First-principles data

Q: What does r2SCAN give for cubic hafnium tungstate?
A: The largest longitudinal piezoelectric stress constant is 0.19 C m⁻², the largest longitudinal piezoelectric modulus d is 3.2 pC/N, the maximum shear piezoelectric response d_shear is 5.6 pC/N, the magnitude of the hydrostatic piezoelectric coefficient d_h is 0.0 pC/N, the max. longitudinal piezo voltage constant g is 35.1 mV m/N and the maximum piezoelectric coupling k² for the thickness mode is 0.3 %.

Task: estimate the r²SCAN+rVV10 and HSE06 result for Fe2SeS (space group P4mm).
Answer: largest longitudinal piezoelectric stress constant 0.07 C m⁻², largest longitudinal piezoelectric modulus d 1.1 pC/N, maximum shear piezoelectric response d_shear 2.2 pC/N, magnitude of the hydrostatic piezoelectric coefficient d_h 1.4 pC/N, max. longitudinal piezo voltage constant g 12.1 mV m/N and maximum piezoelectric coupling k² for the thickness mode 0.1 %

Q: What does r2SCAN give for the gold phosphide Au₃P₁₁ (space group No. 8)?
A: The largest longitudinal piezoelectric stress constant is 0.45 C m⁻², the largest longitudinal piezoelectric modulus d is 4.5 pC/N, the maximum shear piezoelectric response d_shear is 4.5 pC/N, the magnitude of the hydrostatic piezoelectric coefficient d_h is 3.7 pC/N, the max. longitudinal piezo voltage constant g is 34.4 mV m/N and the maximum piezoelectric coupling k² for the thickness mode is 1.4 %.

Task: estimate the r2SCAN result for Hg2CdZnS4 (space group I-42m).
Answer: largest longitudinal piezoelectric stress constant 0.57 C m⁻², largest longitudinal piezoelectric modulus d 10.4 pC/N, maximum shear piezoelectric response d_shear 20.6 pC/N, magnitude of the hydrostatic piezoelectric coefficient d_h 0.0 pC/N, max. longitudinal piezo voltage constant g 72.4 mV m/N and maximum piezoelectric coupling k² for the thickness mode 2.3 %